DFT results

aqueous oxidation of the Si-H bond of an edge Si(OH)-H group on an H-capped ten-atom silicon cage modelling the Si(100) face, by H₂O₂ with NH₃, 3 further explicit waters, etchant at 1 mol/L, its parts already together, multistep oxidation
functional: LC-ωPBE-D3(BJ)/SMD//B3LYP-D4
remark: this method missed its lab check
Gibbs energy of the reactant complex relative to the separated reactants (25 °C): 17.0 kJ/mol
Gibbs energy of the first transition state relative to the separated reactants (Si-O forms and H transfer, 25 °C): 41.7 kJ/mol
Gibbs energy of the intermediate relative to the separated reactants (adduct, 25 °C): 32.7 kJ/mol
Gibbs energy of the second transition state relative to the separated reactants (H-O forms, Si-H breaks, O-O breaks and H transfer, 25 °C): 106.0 kJ/mol
Gibbs energy of the product complex relative to the separated reactants (25 °C): -421.3 kJ/mol

non-crystalline In–Ga–Zn oxide with [In]:[Ga]:[Zn] = 3:2:1, O atom (bonded to 1 In and 2 Ga; to 2 In and 2 Ga without the defect; 2.32 Å from the defect) at an O vacancy holding two H (charge 0; as two H on metals; the missing O was bonded to 2 In, 1 Ga and 1 Zn; nearest metals Zn at 1.7 Å, Ga at 2.0 Å, In at 2.8 Å, In at 2.8 Å and In at 3.2 Å)
functional: r²SCAN
remark: such values missed their lab check; a learned potential made the glass; includes a lasting rearrangement of the glass
quadrupole coupling C_Q of ¹⁷O: 3.89 MHz
field-gradient asymmetry η: 0.85

amorphous Ga-Zn mixed oxide with a molar Ga-to-Zn ratio of 2:1, Ga atom (bonded to 4 O at 1.80 to 1.99 Å), defect-free, quenched sample 8
functional: LAK on r²SCAN geometries
remark: such values missed their lab check; a learned potential made the glass
quadrupole coupling C_Q of ⁷¹Ga: 24.4 MHz

diamond cubic silicon (Fd3̄m), substitutional Se complexed with substitutional Se, charge +1, spin 1/2, about D3d symmetry, nucleus: Si with 4 Si at 2.35 to 2.37 Å, 3.74 Å from the atom with the most spin, mean of 12 alike
functional: PBEsol on HSE06 geometries
remark: probably depends on the cell's size; sensitive to the k-mesh
net spin on the atom (in its Voronoi cell): 0.008 electrons